Calculated properties

Calculations on rhombohedral ZrTa₂SiC₄ in R3m with DFT-PBEsol yield an average DOS within approximately ±0.2 eV of the Fermi level of 0.205 states/eV per atom.